Computed values

r²SCAN predicts that ScCuSi (space group Pnma, #62) has a shear modulus of 68 GPa and a modulus of elasticity in tension of 173 GPa.